Hg2SiTe4 (I-42m), carriers: holes, per-atom: 0.1 by DFT-r2SCAN => Allen–Dynes log-average phonon frequency (0.1 holes/atom, r2SCAN) 5.6 meV